Simulation summary

Q: What does r2SCAN give for an O atom (bonded to 1 In, 1 Ga and 1 Zn; 3.13 Å from the defect) at an O vacancy (charge 0; the missing O was bonded to 1 In and 2 Zn; nearest metals Zn at 1.6 Å, Zn at 1.6 Å, In at 2.1 Å, Zn at 2.8 Å and In at 3.0 Å) in amorphous phase of In-Ga-Zn-O with 1:1:2 cation stoichiometry (remark: such values missed their lab check; a learned potential made the glass)?
A: The C_Q (e²qQ/h) of ¹⁷O is -5.19 MHz and the asymmetry parameter η of the electric field gradient tensor is 0.73.

Task: estimate the HSE06 on r²SCAN geometries result for an O atom (bonded to 4 Ga; 2.83 Å from the defect) at an O vacancy holding two H (charge 0; as two H on metals; the missing O was bonded to 3 Ga; nearest metals Ga at 1.9 Å, Ga at 2.1 Å, Ga at 2.6 Å, Ga at 3.0 Å and Ga at 3.4 Å) in amorphous Ga-Zn oxide (Ga:Zn = 5:1) (remark: such values missed their lab check; a learned potential made the glass).
Answer: C_Q (e²qQ/h) of ¹⁷O 3.14 MHz

Task: estimate the HSE06 on r²SCAN geometries result for an O atom (bonded to 2 In and 1 Ga at 1.81 to 2.23 Å) in indium gallium oxide (amorphous, 1 In per 1 Ga) (pristine structure from quench run 8) (remark: such values missed their lab check; a learned potential made the glass).
Answer: C_Q (e²qQ/h) of ¹⁷O 4.27 MHz

Task: estimate the r2SCAN result for an O atom (bonded to 2 In and 1 Ga at 1.86 to 2.14 Å) (the highest in coupling of 3 such) in amorphous In-Ga-Zn oxide (In:Ga:Zn = 2:3:1) (defect-free, quenched sample 3) (remark: such values missed their lab check; a learned potential made the glass).
Answer: C_Q (e²qQ/h) of ¹⁷O 5.03 MHz and asymmetry parameter η of the electric field gradient tensor 0.12

Task: estimate the HSE06 on r²SCAN geometries result for an O atom (bonded to 3 Ga; 2.86 Å from the defect) at interstitial H (charge -1; as a hydroxyl; nearest metals Ga at 2.4 Å, Ga at 2.6 Å, Ga at 3.0 Å, Ga at 3.4 Å and Ga at 3.4 Å) in amorphous form of Ga2O3 (remark: such values missed their lab check; a learned potential made the glass; metals trap two of the electrons; includes a lasting rearrangement of the glass).
Answer: C_Q (e²qQ/h) of ¹⁷O 6.56 MHz

Q: What does LAK on r²SCAN geometries give for an O atom (bonded to 4 In; 3.85 Å from the defect) at an O vacancy holding one H (charge -1; as H on metal; the missing O was bonded to 4 In; nearest metals In at 1.7 Å, In at 1.9 Å, In at 2.6 Å, In at 2.6 Å and In at 4.0 Å) in amorphous phase of In-Ga-Zn-O with 10:1:1 cation stoichiometry (remark: such values missed their lab check; a learned potential made the glass; it may ionize in a larger cell; metals trap two of the electrons, and in HSE06 such forms are almost never as stable as charge +1)?
A: The C_Q (e²qQ/h) of ¹⁷O is 1.55 MHz.

Q: What does LAK on r²SCAN geometries give for an O atom (bonded to 1 In and 3 Ga; to 1 In and 2 Ga without the defect; 2.74 Å from the defect) at an O vacancy (charge +2; the missing O was bonded to 3 Ga; nearest metals Ga at 1.9 Å, Ga at 2.2 Å, Ga at 2.6 Å, In at 2.8 Å and Ga at 3.1 Å) in indium gallium oxide (amorphous, 1 In per 2 Ga) (remark: such values missed their lab check; a learned potential made the glass; includes a lasting rearrangement of the glass)?
A: The C_Q (e²qQ/h) of ¹⁷O is 2.99 MHz.

Q: What does HSE06 on r²SCAN geometries give for an O atom (bonded to 2 Ga and 1 Zn; 3.01 Å from the defect) at an O vacancy (charge +2; the missing O was bonded to 2 Ga and 1 Zn; nearest metals Zn at 1.9 Å, Ga at 2.5 Å, Ga at 2.8 Å, Ga at 2.8 Å and Ga at 3.2 Å) in gallium zinc oxide (amorphous, 2 Ga per 1 Zn) (remark: such values missed their lab check; a learned potential made the glass)?
A: The C_Q (e²qQ/h) of ¹⁷O is 5.90 MHz.